DFT results

r2SCAN+rVV10 with HSE06 band edges gives the AlInN2(110) [wurtzite (10-10)]/TiO2(101) [P4_2/mnm] interface an Ev(AlInN2) - Ev(TiO2) of 1.52 eV and an Ec(AlInN2) - Ec(TiO2) of 0.662 eV.

r2SCAN+rVV10 gives InP(110) with a CuInS2(101) overlayer a work per unit area to separate the interface into two free surfaces of 0.966 J m⁻², a minimum atom–atom distance between film and substrate of 2.52 Å and an interfacial dipole shift of 0.468 eV.

r2SCAN+rVV10 predicts that TiO2(112) [I4_1/amd] with a c-BN(110) overlayer, fit 2 has a work per unit area to separate the interface into two free surfaces of 0.683 J m⁻², a minimum atom–atom distance between film and substrate of 1.46 Å and an interfacial dipole shift of 0.766 eV.

r2SCAN+rVV10 predicts that TiO2(100) [P4_2/mnm] with a La2Zr2O7(110) overlayer has a work per unit area to separate the interface into two free surfaces of 0.978 J m⁻², a minimum atom–atom distance between film and substrate of 1.80 Å and an interfacial dipole shift of -1.89 eV.

r2SCAN+rVV10 gives the CuZn(110)/HfO2(210) (polar orthorhombic hafnia type) interface an equilibrium interface separation deq of 1.84 Å.

r2SCAN+rVV10 with HSE06 band edges gives Fm-3m Pb(110) on Cmcm InI(010) (remark: this method failed a lab check: a barrier's change between two metals on one substrate) an n-type Schottky barrier height of 0.540 eV and a p-type Schottky barrier height of 0.876 eV.

r2SCAN+rVV10 predicts that Sc2Si2O7(010) with a PbTe(100) overlayer has a work per unit area to separate the interface into two free surfaces of 0.664 J m⁻², a minimum atom–atom distance between film and substrate of 2.41 Å and an interfacial dipole shift of 0.911 eV.

r2SCAN+rVV10 gives NbAu2(10-10) with a β-W(111) overlayer a work per unit area to separate the interface into two free surfaces of 5.60 J m⁻², a minimum atom–atom distance between film and substrate of 2.52 Å and an interfacial contact potential of -0.0515 eV.

r2SCAN+rVV10 predicts that ferroelectric orthorhombic ZrO2(100) with a LuIr2(100) overlayer (remark: this method failed a lab check: work of separation) has a work per unit area to separate the interface into two free surfaces of 2.30 J m⁻².

r2SCAN+rVV10 predicts that ZnGeN2(100) with a RbSmSe2(10-11) overlayer has a work per unit area to separate the interface into two free surfaces of 0.743 J m⁻², a minimum atom–atom distance between film and substrate of 2.24 Å and an interfacial dipole shift of -1.11 eV.

a dielectric-dependent hybrid + spin-orbit coupling gives β-Al0.25In0.25Ga1.5O3/β-(AlxGa1−x)2O3 (x = 0.25), pseudomorphic on β-Al0.25Ga1.75O3(−201) an Ec(β-Al0.5Ga1.5O3) - Ec(β-Al0.25In0.25Ga1.5O3) of 0.278 eV, a calculated energy gap of β-Al0.25In0.25Ga1.5O3 of 5.08 eV and a calculated energy gap of β-Al0.5Ga1.5O3 of 5.49 eV.

r2SCAN+rVV10 with HSE06 band edges gives the InGaO3(0001)/HfSe2(0001) interface an Ev(InGaO3) - Ev(HfSe2) of -3.54 eV and an Ec(InGaO3) - Ec(HfSe2) of -1.25 eV.